Within r2SCAN-D4//ωB97X-D3(BJ), electron-impact cracking of SnCl3I gas to SnCl3⁺ + I + 2e⁻ (remark: not checked against measurements) is found to have a minimum energy thermochemically required for the reaction at 0 K of 11.11 eV. Within B2GP-PLYP-D3(BJ)//ωB97X-D3(BJ), the gas-phase electron-impact dissociative ionization ReCl2 + e⁻ → Cl⁺ + ReCl + 2e⁻ (remark: not checked against measurements; a ground state's spin is unsure) is found to have a minimum energy thermochemically required for the reaction at 0 K of 17.28 eV. the gas-phase ion-pair formation e⁻ + tBu-dad → (CH3)3CNCHCHNC(CH2)(CH3)2⁺ (rearranged) + H⁻ + e⁻ (parent molecule: 1,4-di-tert-butyl-1,4-diazabutadiene) was studied in ωB97M-V//ωB97X-D3(BJ) (remark: not checked against measurements), where its minimum energy thermochemically required for the reaction at 0 K equals 8.05 eV. the gas-phase dissociative electron attachment e⁻ + Rh(hfac)(C2H4)2 → Rh(hfac)(C2H4)⁻ + C2H4 (hfac: hexafluoroacetylacetonato) was studied in B2GP-PLYP-D3(BJ)//ωB97X-D3(BJ) (remark: not checked against measurements), where its minimum energy thermochemically required for the reaction at 0 K equals 0.02 eV. Within PBE0-D3(BJ)//ωB97X-D3(BJ), the gas-phase dissociative electron attachment e⁻ + InH2(OiPr) → InH2⁻ + OiPr (remark: not checked against measurements) is found to have a minimum energy thermochemically required for the reaction at 0 K of 1.89 eV. the gas-phase dissociative electron attachment e⁻ + SnCl4(thf) → SnCl3(thf) + Cl⁻ (thf: tetrahydrofuran) was studied in ωB97M-V//ωB97X-D3(BJ) (remark: not checked against measurements), where its minimum energy thermochemically required for the reaction at 0 K equals -0.11 eV. Within ωB97M-V//ωB97X-D3(BJ), electron-impact cracking of BH2(NH3) gas to BH(NH3)⁺ + H + 2e⁻ (remark: not checked against measurements) is found to have a minimum energy thermochemically required for the reaction at 0 K of 10.33 eV. the gas-phase dissociative electron attachment e⁻ + SOBr2 → SBr2 + O⁻ was studied in PBE0-D3(BJ)//ωB97X-D3(BJ) (remark: not checked against measurements), where its minimum energy thermochemically required for the reaction at 0 K equals 2.87 eV. the gas-phase dissociative ionization e⁻ + MoCpMe(CO) → MoCpMe + CO⁺ + 2 e⁻ was studied in B2GP-PLYP-D3(BJ)//ωB97X-D3(BJ) (remark: not checked against measurements; a ground state's spin is unsure), where its minimum energy thermochemically required for the reaction at 0 K equals 15.69 eV. the gas-phase dissociative electron attachment e⁻ + CH2(SiMe3)2 → (CH3)3SiCHSi(CH3)3 + H⁻ (parent molecule: bis(trimethylsilyl)methane) was studied in B2GP-PLYP-D3(BJ)//ωB97X-D3(BJ) (remark: not checked against measurements), where its minimum energy thermochemically required for the reaction at 0 K equals 3.59 eV. Within CCSD(T)//ωB97X-D3(BJ), dissociative electron capture by gaseous InHCl2 to give InCl2 + H⁻ (remark: not checked against measurements) is found to have a minimum energy thermochemically required for the reaction at 0 K of 2.16 eV. Within r2SCAN-D4//ωB97X-D3(BJ), the gas-phase dissociative electron attachment e⁻ + CHFClI → CHFCl + I⁻ (remark: not checked against measurements) is found to have a minimum energy thermochemically required for the reaction at 0 K of -1.07 eV. the gas-phase ion-pair formation e⁻ + Htfac → CH3C(O)CHCCF3⁺ (as loosely held pieces) + OH⁻ + e⁻ (parent molecule: trifluoroacetylacetone (enol)) was studied in r2SCAN-D4//ωB97X-D3(BJ) (remark: not checked against measurements), where its minimum energy thermochemically required for the reaction at 0 K equals 11.31 eV. Within B2GP-PLYP-D3(BJ)//ωB97X-D3(BJ), the gas-phase dissociative electron attachment e⁻ + InCl2(OEt) → InCl2 + OEt⁻ (remark: not checked against measurements) is found to have a minimum energy thermochemically required for the reaction at 0 K of 1.32 eV. the gas-phase dissociative ionization e⁻ + MoMe2 → MoMe + CH3⁺ + 2 e⁻ was studied in r2SCAN-D4//ωB97X-D3(BJ) (remark: not checked against measurements), where its minimum energy thermochemically required for the reaction at 0 K equals 12.35 eV. Within CCSD(T)//ωB97X-D3(BJ), the gas-phase electron-impact dissociative ionization SiOF(OH) + e⁻ → O⁺ + SiF(OH) + 2e⁻ (remark: not checked against measurements) is found to have a minimum energy thermochemically required for the reaction at 0 K of 18.98 eV. Pd⁺ production in the gas phase through e⁻ + PdO → Pd⁺ + O + 2e⁻ was studied in CCSD(T)//ωB97X-D3(BJ) (remark: not checked against measurements; includes a large, rough spin-orbit shift), where its minimum energy thermochemically required for the reaction at 0 K equals 10.54 eV. Within ωB97M-V//ωB97X-D3(BJ), the gas-phase dissociative electron attachment e⁻ + TaCl4(dmp) → TaCl4⁻ + dmp (dmp: 3-dimethylaminopropyl) (remark: not checked against measurements; a ground state's spin is unsure) is found to have a minimum energy thermochemically required for the reaction at 0 K of 1.28 eV. electron-impact cracking of BH(OH2) gas to B(OH2)⁺ + H + 2e⁻ was studied in PBE0-D3(BJ)//ωB97X-D3(BJ) (remark: not checked against measurements; a structure keeps a stray imaginary mode; the neutral has a lower form), where its minimum energy thermochemically required for the reaction at 0 K equals 9.88 eV. the gas-phase dissociative electron attachment e⁻ + SiF2I → SiF2⁻ + I was studied in ωB97M-V//ωB97X-D3(BJ) (remark: not checked against measurements), where its minimum energy thermochemically required for the reaction at 0 K equals 0.72 eV. Within r2SCAN-D4//ωB97X-D3(BJ), the gas-phase dissociative ionization e⁻ + BCl3(NCMe) → BCl2(NCMe)⁺ + Cl + 2 e⁻ (NCMe: acetonitrile) (remark: not checked against measurements) is found to have a minimum energy thermochemically required for the reaction at 0 K of 9.96 eV. the EI fragmentation PI + e⁻ → I⁺ + P + 2e⁻ in the gas phase was studied in CCSD(T)//ωB97X-D3(BJ) (remark: not checked against measurements), where its minimum energy thermochemically required for the reaction at 0 K equals 12.26 eV. dissociative electron capture by gaseous MoOF2 to give MoF2 + O⁻ was studied in ωB97M-V//ωB97X-D3(BJ) (remark: not checked against measurements), where its minimum energy thermochemically required for the reaction at 0 K equals 5.17 eV. Within CCSD(T)//ωB97X-D3(BJ), the gas-phase dissociative ionization e⁻ + Se(OH)(OEt) → Se(OEt)⁺ + OH + 2 e⁻ (remark: not checked against measurements) is found to have a minimum energy thermochemically required for the reaction at 0 K of 11.48 eV.